Calculated properties

Calculations on Sn₅GeN₈ (R3̄m, rhombohedral) with DFT-LDA yield a mixing energy relative to Ge₃N₄ and Sn₃N₄ in the Fd3̄m structure of 30.96 meV per atom.